Computed values

- Cu substituting for Sc at the coincidence interface of Al3Sc(111) with N-terminated WC-type TaN(0001), one solute atom per 0.87 nm², matched at 1:4 surface cells, rotated by 0°, TaN strained by -1.6% and -1.6%: DFT (r2SCAN) (remark: not checked against measurements; an idealized interface, with no sites tried inside the TaN) segregation energy at the most stable site, relative to a substitutional site in bulk Al3Sc (negative = favorable segregation) -0.56 eV
- Ru_Sc at the Al3Sc(111)//Ti(0001) CSL interface, one solute atom per 0.87 nm², matched at 1:4 surface cells, rotated by 0°, Ti strained by -1.6% and -1.6%: DFT (r2SCAN) (remark: not checked against measurements; an idealized interface, with no sites tried inside the Ti) segregation energy at the most stable site, relative to a substitutional site in bulk Al3Sc (negative = favorable segregation) -1.51 eV